PBEsol+DMFT run on Ti3C2O [C2/m], (010) surface, 4.5 Å film finished: largest lasting magnetic moment of any d shell in the paramagnetic regime = 0.098 Bohr magnetons, largest equal-time local magnetic moment of any d shell = 1.532 Bohr magnetons, quasiparticle mass enhancement = 1.152
PBEsol run on Al1 As4 Bi1 Ga2 In2 [C222_1, orthorhombic] finished: alloy formation enthalpy from the I-4m2 parent compounds In2Al3As4Bi and In2Ga3As4Bi = 7.621 meV per atom